| compound | space group | case | method | remark | isotropic ²⁷Al hyperfine coupling a [MHz] | axial ²⁷Al hyperfine coupling b (A∥ = a + 2b) [MHz] |
|---|---|---|---|---|---|---|
| wurtzite AlN | P63mc | P on Al's site, charge -3, spin 1/2, about C1 symmetry, nucleus: Al with 4 N at 1.86 to 1.96 Å and 1 P at 2.43 Å, 2.43 Å from the atom with the most spin | HSE06 | this charge is never the stable one; the isotropic part lacks core polarization | 29.1 | 9.00 |
| α-Al2O3 | R-3c | F on O's site next to a vacancy of Al, charge -1, spin 1/2, about C1 symmetry, nucleus: Al with 6 O at 1.82 to 2.01 Å, 1.87 Å from the atom with the most spin | r2SCAN on HSE06 geometries | the isotropic part lacks core polarization | -18.9 | 1.00 |